[PBEsol ΔSCF on r²SCAN+rVV10 geometries] bare monoclinic HfO2(-111), surface Hf atom (bonded to 6 O, and to F of the adsorbate; 1.1 Å below the adsorbate-free surface's top heavy atom) beside intact adsorbed CF4, coverage 0.76 per nm² (remark: its lab check passed, but had no case like this; its calibration, in a metal, may not carry over; less sure for a transition metal in a compound): core-level Hf 4f7/2 binding energy (from the vacuum level of the adsorbate-free surface, calibrated to one measured line) = 21.53 eV
[r²SCAN ΔSCF on r²SCAN+rVV10 geometries] α-cristobalite SiO2(101) with 4.9 single silanols per nm², Hf atom (in H3HfO3; bonded to 3 O, and to 2 O of the surface) of the adsorbed product of the step O-HfCl(OH)2* + H2O → O-Hf(OH)3* + HCl (earlier: HfCl4 binds at O-H and loses Cl as HCl, then H2O replaces the grafted group's Cl with OH, releasing HCl (twice)), coverage 0.61 per nm² (remark: its lab check passed, but had no case like this; its calibration, in a metal, may not carry over; the product may have lower forms; less sure for a transition metal in a compound): core-level Hf 4f7/2 binding energy (from the vacuum level of the adsorbate-free surface, calibrated to one measured line) = 22.87 eV